When a neutral vacancy on the Ge sublattice (4-fold site) in cubic Ge5SiN8 in F-43m (28-atom simulation cell, with respect to the elemental phases) is calculated with GGA-PBEsol, the formation energy E_f is 8.5 eV.
We ran MACE-MPA-0 (machine-learned potential) on a neutral vacancy on the Si sublattice (site 2 of 2) in trigonal MoWSi2C4 in P3m1 (32-atom simulation cell, with respect to the elemental phases) and found that its formation energy E_f is 5.5 eV.
When a neutral vacancy on the Cs sublattice in hexagonal VCsBr3 in P6_3/mmc (30-atom simulation cell, with respect to the elemental phases) is calculated with GGA-PBE (remark: not the ground state; doubtful: it includes the strain energy of another functional's geometry), the formation energy E_f is 2.5 eV.
When a neutral Sn antisite on the Ge site in monoclinic Sn2GeSiO8 in Pm (48-atom simulation cell, with respect to the elemental phases) is calculated with SevenNet-0 (machine-learned potential), the formation energy E_f is 0.1 eV.
We ran GGA-PBEsol on a neutral H interstitial in Sn3SiC4 in P-43m (32-atom cell, from the pure elements) and found that its formation energy E_f is 2.1 eV.
When a neutral vacancy on the N sublattice (next to 5 Ta and 1 Ti) in tetragonal Ta2TiN3 in I4/mmm (30-atom simulation cell, with respect to the elemental phases) is calculated with GGA-PBEsol, the formation energy E_f is 1.2 eV.
We ran GGA-PBE on a neutral native Ti interstitial in hexagonal titanium arsenide (TiAs) in P6_3/mmc (32-site supercell, μ_Ti at the Ti-rich limit) and found that its formation energy E_f is 1.9 eV.
We ran GGA-PBEsol on a neutral O interstitial in Au in Fm-3m (27-atom cell, from the pure elements) (remark: doubtful: it includes the strain energy of another functional's geometry) and found that its formation energy E_f is 1.1 eV.
When a neutral Cu antisite on the Pt site in trigonal Al3CuPt in P3m1 (30-atom simulation cell, with respect to the elemental phases) is calculated with GGA-PBE, the formation energy E_f is 2.2 eV.
When a neutral vacancy on the In sublattice (next to 1 As and 3 P) in trigonal AlIn2P2As in P3m1 (24-atom simulation cell, with respect to the elemental phases) is calculated with PET-OMat-S (machine-learned potential), the formation energy E_f is 3.6 eV.
When a neutral vacancy on the Ga sublattice (next to 1 N) in monoclinic Al2Ga2N3Sb in Pm (32-atom simulation cell, with respect to the elemental phases) is calculated with PET-OMat-S (machine-learned potential), the formation energy E_f is 0.7 eV.
We ran GGA-PBEsol on a neutral vacancy on the O sublattice (next to 2 Ta) in tetragonal NbTaK2O6 in P4/mmm (30-atom simulation cell, with respect to the elemental phases) and found that its formation energy E_f is 5.8 eV.
When a neutral native Al interstitial in trigonal Al2SrSi2 in P-3m1 (30-atom simulation cell, with respect to the elemental phases) is calculated with PET-OMat-S (machine-learned potential), the formation energy E_f is 0.7 eV.
We ran MACE-MPA-0 (machine-learned potential) on a neutral vacancy on the Au sublattice (site 4 of 4) in rhombohedral AgAu3 in R-3m (32-site supercell, μ_Au at the Au-rich limit) and found that its formation energy E_f is 0.4 eV.
We ran PET-OMat-S (machine-learned potential) on a neutral vacancy on the Nb sublattice in tetragonal Ru4NbTaTi2 in P4/mmm (32-atom simulation cell, with respect to the elemental phases) and found that its formation energy E_f is 1.0 eV.
We ran GGA-PBE on a neutral vacancy on the Bi sublattice in a sheet of ScBiSeTe2 (20-atom simulation cell, with respect to the elemental phases) (remark: doubtful: it includes the strain energy of another functional's geometry) and found that its formation energy E_f is 1.4 eV.